* PbGeSi2O8 (space group Immm): B3LYP computed energy band gap 3.40 eV
* ZrNbRe2 (space group P4/mmm): PBEsol+SOC computed energy band gap 0.00 eV